Calculated properties

interstitial Sr in amorphous Si2N2O (lowest-energy site per supercell, averaged over supercells) was studied in HSE06 on r2SCAN geometries (remark: not checked against measurements; a learned potential made the glass; the guest binds to a flaw of the glass in some cells), where its (2+/0) level relative to the valence band maximum equals 2.38 eV. interstitial Sb in amorphous La2O3 (lowest-energy site per supercell, averaged over supercells) was studied in r2SCAN+rVV10 on r2SCAN geometries (remark: not checked against measurements; a learned potential made the glass; charge or spin leaves the guest in some cells; an electronic state is unsure; a charge between them is left out, as it didn't stay on the guest), where its (5+/3+) level relative to the valence band maximum equals 0.76 eV. Within DFT-r2SCAN, a mercury dopant on a germanium site (Hg_Ge) in rutile GeO2 (space group P4_2/mnm, #136) (most stable configuration of each charge state) (remark: not checked against measurements) is found to have a (-/2-) level relative to the valence band maximum of 1.76 eV, a pressure derivative of the (-1/-2) level position above the valence-band maximum of 18 meV/GPa and a d[EC − ε(-1/-2)]/dP of 33 meV/GPa. A hafnium dopant on an aluminum site (Hf_Al) in ordered Ga0.875Al0.125As (space group F-43m, #216) (ordered alloy) was studied in r2SCAN with HSE06 band edges (remark: spin-orbit coupling matters here, and is left out; less sure for a partly filled d or f shell; this method missed its lab check), where its (+/0) level relative to the valence band maximum equals 1.32 eV and its (+/0) level's depth below the conduction band minimum equals 0.17 eV. an extra Ir atom in organosilicate glass (SiCOH) with one methyl group to three Si (mean over cells' lowest sites) was studied in DFT-r2SCAN (remark: not checked against measurements; the glass is a bond-switching model), where its (+/0) level relative to the valence band maximum equals 2.52 eV and its (0/-) level relative to the valence band maximum equals 4.01 eV. A nitrogen dopant on an oxygen site (N_O) in ordered Hf0.5Zr0.5O2 (space group Pc, #7) (O site, CN = 2 Hf + 2 Zr, ⟨d⟩ = 2.19 Å, M = 1 μB (q = +4) and 0 μB (q = +3)) was studied in DFT-r2SCAN (remark: it has rearranged away from the named sites; one charge is never the lowest (negative U); this method missed its lab check), where its (4+/3+) level relative to the valence band maximum equals 0.35 eV and its (4+/3+) level's depth below the conduction band minimum equals 4.11 eV. Within DFT-HSE06, a carbon dopant on an oxygen site (C_O) in wurtzite ZnO (spin-polarized, total moment 2 μB at charge state 0 and 1 μB at charge state -1) is found to have a (0/-) level relative to the valence band maximum of 2.20 eV and a (0/-) level's depth below the conduction band minimum of 0.35 eV. Within DFT-r2SCAN, a silver dopant on a silicon site (Ag_Si) in 3C-SiC (spin-polarized, total moment 3 μB at charge state 0 and 2 μB at charge state -1) (remark: the spin is unsure; this method missed its lab check) is found to have a (0/-) level relative to the valence band maximum of 1.28 eV and a (0/-) level's depth below the conduction band minimum of 0.44 eV. A hafnium dopant on a lanthanum site neighboring a zirconium dopant on a lanthanum site (Hf_La–Zr_La) in hexagonal La2O3 (space group P-3m1, #164) (most stable configuration of each charge state) was studied in DFT-r2SCAN (remark: not checked against measurements), where its (0/-) level relative to the valence band maximum equals 4.15 eV, its pressure derivative of the (0/-1) level position above the valence-band maximum equals -17 meV/GPa and its d[EC − ε(0/-1)]/dP equals 19 meV/GPa. Within DFT-r2SCAN, a calcium dopant on an yttrium site neighboring a vacant oxygen site (Ca_Y–Va_O) in C-type Y2O3 (most stable configuration of each charge state) (remark: not checked against measurements) is found to have a (0/-) level relative to the valence band maximum of 3.90 eV, a pressure derivative of the (0/-1) level position above the valence-band maximum of 12 meV/GPa and a d[EC − ε(0/-1)]/dP of 15 meV/GPa. Within DFT-HSE06, S on C's site in C (space group Fd-3m) (net spin 1 μB at charge +1 and 0 μB at charge 0) is found to have a (+/0) level relative to the valence band maximum of 3.76 eV and a (+/0) level's depth below the conduction band minimum of 1.54 eV. A carbon dopant on an oxygen site neighboring copper in an interstitial position (C_O–Cu_i) in alpha-quartz SiO2 (spin magnetic moments of 1 and 0 μB in charge states 0 and -1, respectively, metastable in charge state -1) was studied in DFT-r2SCAN (remark: this method missed its lab check), where its (0/-) level relative to the valence band maximum equals 4.74 eV and its (0/-) level's depth below the conduction band minimum equals 1.86 eV. Within DFT-HSE06, Li on Y's site in rhombohedral YOF (space group R-3m) (remark: the host's gap may be too narrow) is found to have a (0/2-) level relative to the valence band maximum of 2.01 eV and a (0/2-) level's depth below the conduction band minimum of 4.62 eV. Within DFT-HSE06, a gallium dopant on an aluminum site neighboring a vacant oxygen site (Ga_Al–Va_O) in alpha-Al2O3 (space group R-3c, #167) (spin magnetic moments of 0 and 1 μB in charge states +2 and +1, respectively, metastable in charge state +2) (remark: one charge is never the lowest (negative U)) is found to have a (2+/+) level relative to the valence band maximum of 3.19 eV and a (2+/+) level's depth below the conduction band minimum of 4.92 eV. A lanthanum dopant on a hafnium site neighboring a titanium dopant on a hafnium site (La_Hf–Ti_Hf) in hafnon (HfSiO4) (most stable configuration of each charge state) was studied in HSEsol (remark: not checked against measurements), where its (+/0) level relative to the valence band maximum equals 0.26 eV, its pressure derivative of the (+1/0) level position above the valence-band maximum equals -4 meV/GPa and its d[EC − ε(+1/0)]/dP equals 27 meV/GPa. Within DFT-HSE06, a selenium dopant on an oxygen site (Se_O) in monoclinic ZrO2 (space group P2_1/c, #14) (oxygen site having 3 zirconium neighbours, mean distance 2.09 Å, excess of spin-up over spin-down worth 0 μB at charge 0 and 1 μB at charge -1) is found to have a (0/-) level relative to the valence band maximum of 5.05 eV and a (0/-) level's depth below the conduction band minimum of 0.24 eV. A tantalum dopant on a carbon site (Ta_C) in C1 N4 Si2 (space group Aea2, #41) was studied in G0W0@r2SCAN + r2SCAN relaxation energies (remark: spin-orbit coupling matters here, and is left out; less sure for a partly filled d or f shell; an unsure finite-size correction; the carriers may be the host's own; a charge may not be stable; the host's gap may be too narrow; not converged with the cell's size; not checked against measurements), where its (2-/3-) level relative to the valence band maximum equals 5.01 eV. Within r2SCAN with HSE06 band edges, a tin dopant on a phosphorus site (Sn_P) in ordered In0.25Al0.75P (space group P-43m, #215) (ordered alloy) (remark: the host's gap may be too narrow; this method missed its lab check) is found to have a (+/0) level relative to the valence band maximum of 0.55 eV, a (+/0) level's depth below the conduction band minimum of 1.85 eV, a (0/-) level relative to the valence band maximum of 1.15 eV and a (0/-) level's depth below the conduction band minimum of 1.25 eV. Boron in an interstitial position (B_i) in beta-Si3N4 was studied in DD-RSH-CAM (remark: a lower state may be missing; the guest may have taken a host atom's site; this method missed its lab check), where its (+/0) level relative to the valence band maximum equals 4.14 eV and its (+/0) level's depth below the conduction band minimum equals 2.73 eV. Within r2SCAN with HSE06 band edges, a cobalt dopant on a magnesium site (Co_Mg) in ordered Mg0.125Zn0.875Se (space group F-43m, #216) (ordered alloy) (remark: less sure for a partly filled d or f shell; the host's gap may be too narrow; this method missed its lab check) is found to have a (0/-) level relative to the valence band maximum of 2.35 eV and a (0/-) level's depth below the conduction band minimum of 0.15 eV. A tellurium dopant on an arsenic site neighboring a vacant gallium site (Te_As–Va_Ga) in zinc-blende GaAs (space group F-43m, #216) (spin-polarized, total moment 2 μB at charge state 0 and 1 μB at charge state -1) was studied in DFT-HSE06, where its (0/-) level relative to the valence band maximum equals 0.30 eV and its (0/-) level's depth below the conduction band minimum equals 1.05 eV. Within DD-r2SCAN, Ti on Mg's site in MgO (space group Fm-3m) (net spin 0 μB at charge +2 and 1 μB at charge +1) is found to have a (2+/+) level relative to the valence band maximum of 3.81 eV and a (2+/+) level's depth below the conduction band minimum of 4.81 eV. an interstitial Mo atom in sp²-bonded a-BN (lowest-energy site per supercell, averaged over supercells) was studied in PBEsol on r2SCAN geometries (remark: not checked against measurements; the glass is a bond-switching model; this method may prefer other sites), where its (2+/+) level relative to the valence band maximum equals 0.35 eV. Interstitial Pt in 1T-HfS2 (space group P-3m1) was studied in r2SCAN+rVV10 with HSE06 band edges (remark: a lower state may be missing; not converged with the cell's size; spin-orbit coupling matters here, and is left out; less sure for a partly filled d or f shell; a charge may not be stable), where its (4+/3+) level relative to the valence band maximum equals 0.24 eV and its (4+/3+) level's depth below the conduction band minimum equals 1.61 eV.